Compound & Space group & Case & Theory & Remark & Result \\
\hline
Ag$_6$GeCrS$_8$ & Pm & -1% biaxial strain in the (010) plane & PET-OMAD-S (machine-learned potential) & - & V/N 21.0 Å^3/atom \\
AlIn3As4 & P-43m & on the lattice of AlIn3P4 & r²SCAN & without LO-TO splitting & top zone-centre optical mode 381 cm^-1 \\